{"compound": "α-cristobalite SiO2(101) surface with 4.9 single silanol groups per nm²", "system": "O atom (in Cl3H3HfO4Ta; bonded to H and Ta) of the adsorbed product of the step Ta-O-H* + HfCl4 → Ta-O-HfCl3* + HCl (earlier: TaCl5 binds at O-H and loses Cl as HCl, then H2O replaces the grafted group's Cl with OH, releasing HCl (four times)), surface coverage 0.61 nm⁻²", "method": "r²SCAN on r²SCAN+rVV10 geometries", "remark": "the product may have lower forms", "Bader charge of O (ground state) [e]": -1.19, "Bader charge of O (with the core hole, counting its charge) [e]": -0.86, "adsorbate's gain of Bader electrons with the core hole (which overstates the charge transfer)": 0.15}